compound, symmetry, system, functional, remark, result, measured
CdIn2GeN4, I-42m, (110) surface, r2SCAN+rVV10, -, E_surf 1.80 J/m^2, -
Cd8Se7S, F-43m, -, hybrid DFT (HSE06), -, K_HSE06 52 GPa; G_HSE06 17 GPa; modulus of elasticity (HSE06) 46 GPa, -
rhombohedral Cs2Ba2O3, R-3m, -, r2SCAN+rVV10, -, K_0 29 GPa, -
Ba2VO4, P21/c, -, r2SCAN+U, the magnetic order is undecided, maximum atomic magnetic moment μ_max 0.69 Bohr magnetons; saturation magnetic polarisation J_s 0.10 T; E(lowest non-FM order) − E(FM) 0.0 meV per magnetic atom, -
hexagonal Cs3OI, P6_3/mmc, -, r2SCAN+rVV10, -, total magnetic moment per atom 0.00 μB/atom, -
monoclinic AsSCl, P2_1/c, -, diffusion Monte Carlo on cohesion (with LDA's fixed nodes), -, DMC cohesive energy 2.85 eV/atom, -
tetragonal Ca2Ce2H9, I4/mmm, -, DFT (r2SCAN), -, first-step weight loss due to H2 release 0.18 %, -
monoclinic Ag2CdSiSeS3, Cm, -, hybrid DFT (HSE06), -, calculated energy gap 1.84 eV, -
tetragonal MgNi2O4, I4_1/amd, -, r2SCAN+DMFT at 600 K, -, share of the density of states projected onto magnetic ions at the poorer edge of that gap 57 %, -
B2 MnNi, Pm-3m, "double counting: fixed, kelvin: 600", r2SCAN+DMFT at 600 K with a fixed double counting, -, "smaller of the magnetic-ion shares of the valence and conduction band edge states in DMFT, taken as 0 when no gap exists or a wide band sets it 0.00 %", -
cubic Fe2IrGa, F-43m, -, DFT (r2SCAN), -, volume per atom 13.0 Å³ per atom, -
SrBPO5, P3121, -, hybrid DFT (HSE06), -, calculated minimum vertical gap between the valence and conduction bands 7.42 eV; mass density 3.73 g/cm³; energy above the convex hull of competing phases -22 meV atom⁻¹, "density 3.77 g/cm³ (trigonal, experimental density)"
Bi2O2S, Pnnm, (031) surface, DFT (r2SCAN), -, E_surf 0.51 J/m^2, -
orthorhombic Hf4GaN2, Cmcm, -, DFT (r2SCAN), -, shear elastic modulus 103.3 GPa; elastic modulus 263 GPa, -
orthorhombic TiPdSi, Pnma, -, DFT (r2SCAN), -, shear elastic modulus 94 GPa; elastic modulus 241 GPa, -
C15b LaMgNi4(331), -, no spin, r2SCAN+rVV10, -, E_surf 1.74 J/m^2, -
hexagonal Ca5Ir3O12, P-62m, -, DFT (r2SCAN), the magnetic order is undecided, maximum atomic magnetic moment μ_max 0.73 Bohr magnetons; saturation magnetic polarisation J_s 0.08 T; abs((N_↑ − N_↓)/(N_↑ + N_↓)) at E_F 35 %; E(lowest non-FM order) − E(FM) -9 meV per magnetic atom, -
rhombohedral NdSb3Te6, R3m, -, r2SCAN+rVV10, -, volume per atom 33.9 Å³ per atom, -
monoclinic NiAlW2O8, P2, -, r2SCAN+U, -, calculated minimum vertical gap between the valence and conduction bands 1.25 eV; calculated band gap with SOC 1.22 eV, -
hexagonal Er2Tc3Os, P6_3/mmc, -, DFT (r2SCAN), -, mass density 12.75 g/cm³; energy above the convex hull of competing phases -27 meV atom⁻¹; Fermi-level density of states 1.02 per eV per atom, -
orthorhombic V5Co(001), Cmmm, -, DFT (r2SCAN), -, E_surf 2.77 J/m^2, -
tetragonal SrC2, I4/mmm, -, DFT (r2SCAN), -, mass density 3.24 g/cm³; energy above the convex hull of competing phases 11 meV atom⁻¹; cohesive energy 5.81 eV/atom, density 3.2 g/cm³ (tetragonal)
Gd2IrHg, P4/mmm, (001) surface, r2SCAN+rVV10, -, E_surf 1.20 J/m^2, -
triclinic KGeH2, P1, -, hybrid DFT (HSE06), -, calculated minimum vertical gap between the valence and conduction bands 2.60 eV, -
Ca2IrN2, I4/mmm, -, "r2SCAN+DMFT at 600 K, paramagnetic", -, DMFT mass renormalization 1.20; Sommerfeld coefficient γ per formula unit from DMFT 10.1 mJ/(mol K²); DMFT instantaneous local magnetic moment 1.287 Bohr magnetons; DMFT persistent local moment 0.22 Bohr magnetons; band gap of the paramagnetic state from DMFT 0.0 eV, -
double perovskite NiMnIn2O6, -, -, r2SCAN+U, -, volume per atom 10.4 Å³ per atom, -
μ-W6Fe7, -, -, DFT (r2SCAN), -, shear elastic modulus 112 GPa; elastic modulus 286 GPa, -
tetragonal Zr2CdZn2, I4/mmm, -, DFT (r2SCAN), -, shear elastic modulus 42 GPa; elastic modulus 111 GPa, -
Mn2Co5SiB2, P4/mbm, -, DFT (r2SCAN), -, K_0 235 GPa, -
tetragonal In2BiP(102), I-42d, -, r2SCAN+rVV10, -, E_surf 0.58 J/m^2, -
tetragonal Li2Ca2Ta3O10, I4/mmm, -, DFT (r2SCAN), -, shear elastic modulus 75 GPa; elastic modulus 190 GPa, -
CuRuO4, Pnc2, -, DFT (r2SCAN), -, K_0 191 GPa, -